polar orthorhombic (Pca21) Hf0.5Zr0.5O2 with Ce on 12.5% of the cation sites, (111) film at -2% biaxial strain, one quasi-random Hf14Zr14Ce4O64 cell, single domain, axis 1 the long one and 3 along the polarization as counted from fluorite
functional: r²SCAN+rVV10
remark: not checked against measurements
elastic constant C11: 401 GPa
elastic constant C22: 403 GPa
elastic constant C33: 389 GPa
elastic constant C23: 146 GPa
elastic constant C13: 142 GPa
elastic constant C12: 171 GPa

Sr-doped polar orthorhombic ZrO<sub>2</sub> (Pca2₁) with Sr on 6.25% of cation sites and charge-compensating vacancies on 3.12% of O sites, (001) film, 0% biaxial strain, Zr<sub>30</sub>Sr<sub>2</sub>O<sub>62</sub> SQS cell, single domain, axis 1 = long axis, axis 3 ∥ P (fluorite reference)
functional: DFT (LDA)
remark: not checked against measurements
elastic constant C11: 358 GPa
elastic constant C22: 344 GPa
elastic constant C33: 343 GPa
elastic constant C23: 119 GPa
elastic constant C13: 125 GPa
elastic constant C12: 151 GPa

wurtzite-type AlN containing Ge at 6.25% of cation sites and charge-balancing cation vacancies at 2.08% of cation sites, cell and ions relaxed to zero stress, one Al<sub>44</sub>Ge<sub>3</sub>N<sub>48</sub> SQS cell, single ferroelectric domain
functional: r²SCAN+rVV10
remark: not checked against measurements
elastic constant C11: 388 GPa
elastic constant C12: 133 GPa
elastic constant C13: 104 GPa
elastic constant C33: 367 GPa
elastic constant C44: 117 GPa

polar orthorhombic (Pca21) HfO2 with Mn on 3.12% of the cation sites and compensating vacancies on 1.56% of the O sites, stress-free, one quasi-random Hf31MnO63 cell, single domain, axis 1 the long one and 3 along the polarization as counted from fluorite
functional: hybrid DFT (HSE06)
remark: not checked against measurements
elastic constant C11: 366 GPa
elastic constant C22: 405 GPa
elastic constant C33: 406 GPa
elastic constant C23: 130 GPa
elastic constant C13: 106 GPa
elastic constant C12: 139 GPa

wurtzite GaN co-doped with Mg (16.7% of cation sites) and Zr (16.7% of cation sites), cell and ions relaxed to zero stress, one Ga<sub>32</sub>Mg<sub>8</sub>Zr<sub>8</sub>N<sub>48</sub> SQS cell, single ferroelectric domain
functional: hybrid DFT (HSE06)
remark: not checked against measurements
elastic constant C11: 286 GPa
elastic constant C12: 130 GPa
elastic constant C13: 109 GPa
elastic constant C33: 245 GPa
elastic constant C44: 81 GPa

wz-Al<sub>0.75</sub>Sc<sub>0.25</sub>N with O impurities on 6.25% of anion lattice sites, compensated by vacancies on 2.08% of cation lattice sites, (0001) layer biaxially strained by +3%, one quasi-random Al<sub>35</sub>Sc<sub>12</sub>N<sub>45</sub>O<sub>3</sub> structure, one polar domain
functional: DFT (r2SCAN)
remark: not checked against measurements
elastic constant C11: 283 GPa
elastic constant C12: 114 GPa
elastic constant C13: 113 GPa
elastic constant C33: 181 GPa
elastic constant C44: 117 GPa

polar orthorhombic (Pca21) ZrO2 with Cr on 18.8% of the cation sites and compensating vacancies on 4.69% of the O sites, stress-free, one quasi-random Zr26Cr6O61 cell, single domain, axis 1 the long one and 3 along the polarization as counted from fluorite
functional: r²SCAN+rVV10
remark: not checked against measurements; the polar phase is strongly distorted
elastic constant C11: 275 GPa
elastic constant C22: 361 GPa
elastic constant C33: 346 GPa
elastic constant C23: 122 GPa
elastic constant C13: 95 GPa
elastic constant C12: 120 GPa

wurtzite Zn0.67Mg0.33O with Ce on 2.08% of the cation sites and compensating vacancies on 2.08% of the cation sites, stress-free, one quasi-random Zn30Mg16CeO48 cell, single domain
functional: DFT-PBEsol
remark: not checked against measurements
elastic constant C11: 179 GPa
elastic constant C12: 103 GPa
elastic constant C13: 91 GPa
elastic constant C33: 180 GPa
elastic constant C44: 37 GPa

wurtzite Zn0.67Mg0.33O with Li on 8.33% of the cation sites and compensating vacancies on 4.17% of the O sites, stress-free, one quasi-random Zn28Mg16Li4O46 cell, single domain
functional: DFT (r2SCAN)
remark: not checked against measurements
elastic constant C11: 177 GPa
elastic constant C12: 101 GPa
elastic constant C13: 89 GPa
elastic constant C33: 163 GPa
elastic constant C44: 40 GPa

polar orthorhombic (Pca21) ZrO<sub>2</sub> with Gd on 3.12% of the cation sites and F on 1.56% of the anion sites, zero stress, single Zr<sub>31</sub>GdO<sub>63</sub>F SQS, single domain, axis 1 ∥ long axis, axis 3 ∥ P (fluorite reference)
functional: r²SCAN+rVV10
remark: not checked against measurements
elastic constant C11: 368 GPa
elastic constant C22: 382 GPa
elastic constant C33: 368 GPa
elastic constant C23: 125 GPa
elastic constant C13: 109 GPa
elastic constant C12: 145 GPa

orthorhombic Pca2₁ Hf<sub>0.5</sub>Zr<sub>0.5</sub>O<sub>2</sub>, (111) film, +3% biaxial strain, Hf<sub>16</sub>Zr<sub>16</sub>O<sub>64</sub> SQS cell, single domain, axis 1 = long axis, axis 3 ∥ P (fluorite reference)
functional: DFT (r2SCAN)
remark: not checked against measurements
elastic constant C11: 178 GPa
elastic constant C22: 353 GPa
elastic constant C33: 359 GPa
elastic constant C23: 93 GPa
elastic constant C13: 25 GPa
elastic constant C12: 45 GPa

Y-doped polar orthorhombic HfO<sub>2</sub> (Pca2₁) with Y on 12.5% of cation sites and charge-compensating vacancies on 3.12% of O sites, (111) film, +2% biaxial strain, Hf<sub>28</sub>Y<sub>4</sub>O<sub>62</sub> SQS cell, single domain, axis 1 = long axis, axis 3 ∥ P (fluorite reference)
functional: r²SCAN+rVV10
remark: not checked against measurements
elastic constant C11: 274 GPa
elastic constant C22: 371 GPa
elastic constant C33: 377 GPa
elastic constant C23: 119 GPa
elastic constant C13: 81 GPa
elastic constant C12: 112 GPa